First-principles data

r2SCAN gives Si segregant at the Ti-terminated Al(111)/TiN(111) coincidence interface (interfacial solute density of one atom per 0.90 nm², 13:12 surface cells in coincidence at 16.1°, TiN side strained by -1.7% and -1.7%) (remark: not checked against measurements; an idealized interface, with no sites tried inside the TiN; the fracture surfaces are metastable; the conductor would break within itself first) an E_seg^FS, solute from a bulk substitutional site in Al to the TiN fracture surface (negative = binding) of -0.97 eV.